Calculated properties

We ran HSE06 on NbPo2 (P63/mmc) and found that its calculated band gap is 0.3 eV.
We ran HSE06 on K2SbAsF10 (P1) and found that its calculated band gap is 5.0 eV.
When ordered IrGa0.25Al0.75 (P4/mmm) is calculated with r²SCAN, the crystal density is 14.12 g cm⁻³, the E_hull (compound itself excluded from the hull) is 6 meV atom⁻¹, the cohesive energy per atom is 6.15 eV atom⁻¹ and the N(EF) is 0.20 per eV per atom.
We ran r2SCAN+rVV10 on the (110) face of Ac3SnC (Pm-3m) and found that its surface formation energy is 0.8 J/m2.
We ran r2SCANh on tetragonal calcium tungstate and found that its magnetic moment is 0.0 Bohr magnetons per atom.
We ran r²SCAN on the (0001) face of PrPa2O6 (P-3m1) and found that its E_vac − EF is 3.0 eV.
We ran r²SCAN on trinickel boride (Pnma) and found that its compression modulus is 251 GPa.
When CaBe8N6 (I4/mmm) is calculated with r²SCAN, the calculated direct band gap is 3.01 eV.
We ran a fit to the RPA's screening (on r2SCAN's bands) on Ca6Dy4As6S3 (C2/m) and found that its range-separation parameter of the model dielectric function is 1.19 Å⁻¹.
When ordered K0.5Na0.5InF3 (Pc) is calculated with r2SCAN+rVV10, the self-trapping energy EST of a hole is 1.57 eV and the separation between the STH level and the top of the valence band is 3.19 eV.
When the (110) surface of Rh7Sn (Fm-3m) is calculated with r²SCAN, the surface formation energy is 2.2 J/m2.
We ran PBEsol on VNiB3 (Cmcm) and found that its cell volume per atom is 8 Å³/atom.